Simulation summary

Crystal	Case	Functional	Remark	Conduction band minimum below the vacuum level [eV]
In2SeS	sheet	DFT-LDA	doubtful	4.69
In2Ga2SSe3	atomically thin sheet	r2SCAN meta-GGA	doubtful	4.43
InSbSeTe2	sheet, +6% biaxial strain in its plane	WC	doubtful	5.21
In2Te3	sheet	DFT (PBE)	-	4.09